DFT results

r²SCAN+rVV10 run on BeGeAs2 (space group I-42d) finished: E_f = -0.24 eV/atom
HSE06 run on Cd3ZnS4 (space group Pmn21, No. 31) finished: E_f = -0.82 eV/atom
r²SCANh run on Bi17Sc6SbO36 (space group P1, No. 1) finished: E_f = -1.84 eV/atom
r²SCANh run on Mg28CdZn2GeO32 (space group I4/mmm, No. 139) finished: E_f = -2.73 eV/atom
PBEsol run on Sc2CoSi2 (space group C2/m, No. 12) finished: E_f = -0.91 eV/atom
r²SCAN+rVV10 run on Sm2MgSe4 (space group Fd-3m) finished: E_f = -1.95 eV/atom
r2SCAN run on CaCuN (space group P42/mmc) finished: E_f = -0.66 eV/atom
r²SCANh run on LiGeSbTe3 (space group P1, No. 1) finished: E_f = -0.36 eV/atom
r2SCAN run on Ca2Fe2O7 (space group Fd-3m, No. 227) finished: E_f = -1.98 eV/atom
r2SCAN run on Y5Se6 (space group C2/m, No. 12) finished: E_f = -2.15 eV/atom
HSEsol run on CsGaP (space group C2/m, No. 12) finished: E_f = -0.45 eV/atom
r2SCAN run on Cu32C (space group Pm-3m, No. 221), spin-unpolarized finished: E_f = 0.08 eV/atom